| Crystal | Space group | System | Functional | DOS within ~0.4 eV of EF [states/eV per atom] |
|---|---|---|---|---|
| Ge₆Si₅C₃ | Cm, no. 8 | P_C (next to 4 Ge), site fraction 1/6 | HISS | 0.105 |
| GaSc₃ | Pm3̄m, no. 221 | Si_Ga, 25% Si substitution | vdW-DF3-opt1 | 1.337 |
| TaNbSi2P2 | P4mm | neutral Ta vacancy, 24-atom cell | PBEsol | 0.259 |
| MgYZn4 | P6/mmm | - | vdW-DF | 0.478 |
| AuPt₃Ca₂Ge₄ | P4̄m2, no. 115 | - | PBEsol | 0.428 |
| GeSi₆C | Amm2, no. 38 | - | TASK | 0.062 |
| Pd7SeTe8 | Cm | far pair | PBEsol | 0.532 |
| YLa₃Sb₄ | Cmmm, no. 65 | - | PBEsol | 0.199 |
| InRh₂La₂ | P4/mbm, no. 127 | Ce_La, site fraction 1/12 | PBEsol | 0.709 |
| HfY₂CaP₄ | P2/m, no. 10 | Nb_Hf, site fraction 1/4 | TM | 0.187 |
| ZrSc₆Se₈ | I4/mmm, no. 139 | V_Se⁰ (5-fold site), 30-site supercell | SCAN | 0.504 |
| BaO2F | R3m | neutral O vacancy (5-fold site), 32-atom cell | r2SCAN | 0.895 |
| NbTa₅N₃ | R3, no. 146 | V_N⁰, 36-site supercell | HSE06 | 0.363 |
| Ti₃TaC₄ | Pm3̄m, no. 221 | B_C (next to 2 Ta and 4 Ti), site fraction 1/16 | r2SCAN | 0.224 |
| PtCu5Zn6 | Immm | - | PBEsol | 0.272 |
| Ti2MoCu | Fm-3m | neutral Cu vacancy, 32-atom cell | PBEsol | 0.803 |